{"formula": "CaAlTiN₃", "sg": "P2₁", "xc": "DFT (r2SCAN)", "lattice thermal conductivity along the a axis at 300 K from the Boltzmann transport equation with r2SCAN [W/(m K)]": 15.22, "lattice thermal conductivity along the b axis at 300 K (BTE, r2SCAN) [W/(m K)]": 18.36, "c-axis lattice thermal conductivity at 300 K from the Boltzmann transport equation with r2SCAN [W/(m K)]": 16.28, "mean free path above which phonons carry half of the heat at 300 K (Boltzmann transport, r²SCAN) [nm]": 92.2, "κ_L (avg., isotopically pure, 300 K, r2SCAN-BTE) [W/(m K)]": 16.81, "Γ_4ph/Γ_total of heat-carrying phonons at 300 K (r2SCAN, BTE) [%]": 3.2}
{"formula": "ordered PbAs₀.₂₅P₀.₇₅", "sg": "R3̄", "xc": "r²SCAN+rVV10", "lattice thermal conductivity along the a axis at 300 K from the Boltzmann transport equation with r2SCAN [W/(m K)]": 1.84, "lattice thermal conductivity along the b axis at 300 K (BTE, r2SCAN) [W/(m K)]": 1.84, "c-axis lattice thermal conductivity at 300 K from the Boltzmann transport equation with r2SCAN [W/(m K)]": 1.53, "mean free path above which phonons carry half of the heat at 300 K (Boltzmann transport, r²SCAN) [nm]": 85.8, "κ_L (avg., isotopically pure, 300 K, r2SCAN-BTE) [W/(m K)]": 1.74, "Γ_4ph/Γ_total of heat-carrying phonons at 300 K (r2SCAN, BTE) [%]": 11.9}
{"formula": "Mg14CdZnO16", "sg": "P4/mmm", "xc": "DFT (r2SCAN)", "lattice thermal conductivity along the a axis at 300 K from the Boltzmann transport equation with r2SCAN [W/(m K)]": 15.60, "lattice thermal conductivity along the b axis at 300 K (BTE, r2SCAN) [W/(m K)]": 15.60, "c-axis lattice thermal conductivity at 300 K from the Boltzmann transport equation with r2SCAN [W/(m K)]": 15.94, "mean free path above which phonons carry half of the heat at 300 K (Boltzmann transport, r²SCAN) [nm]": 163.5, "κ_L (avg., isotopically pure, 300 K, r2SCAN-BTE) [W/(m K)]": 16.21, "Γ_4ph/Γ_total of heat-carrying phonons at 300 K (r2SCAN, BTE) [%]": 4.5}
{"formula": "shandite Co₃InSnS₂", "xc": "DFT (r2SCAN)", "lattice thermal conductivity along the a axis at 300 K from the Boltzmann transport equation with r2SCAN [W/(m K)]": 6.59, "lattice thermal conductivity along the b axis at 300 K (BTE, r2SCAN) [W/(m K)]": 6.59, "c-axis lattice thermal conductivity at 300 K from the Boltzmann transport equation with r2SCAN [W/(m K)]": 3.85, "mean free path above which phonons carry half of the heat at 300 K (Boltzmann transport, r²SCAN) [nm]": 16.7, "κ_L (avg., isotopically pure, 300 K, r2SCAN-BTE) [W/(m K)]": 5.77, "Γ_4ph/Γ_total of heat-carrying phonons at 300 K (r2SCAN, BTE) [%]": 10.6}